Computed values

W2S3Se in P2/m / GFN1-xTB (tight binding) (remark: doubtful: it relaxed to a cell whose proportions differ from the given one's by over 8%) / bulk modulus B: 61 GPa
CdZn4SeTe4 in Cm, Hg_Cd center, 1 in 5 / HSE06 / calculated largest spacing between adjacent energy levels near the Fermi level: 1.809 eV / calculated gap between the highest occupied and lowest unoccupied levels: 1.809 eV
MnFe2Pd2Ni7 in P-4m2, Au substituting for Pd, 1 in 8 / r2SCAN+rVV10 / average DOS within approximately ±0.4 eV of the Fermi level: 0.552 states/eV per atom / spin polarisation near the Fermi level: -49.62 % / total spin moment per cell: 63.72 μ_B / highest spin moment of any atom: 3.884 μ_B
LaAuAgGe2 in I-4m2 / r2SCAN / average DOS within approximately ±0.4 eV of the Fermi level: 0.259 states/eV per atom